{"compound": "TlSb3F18", "space_group": "#147", "method": "r²SCAN+rVV10 shifted to the HSE06 gap", "refractive index at 589 nm (across c)": 1.50, "refractive index at 589 nm (along c)": 1.51}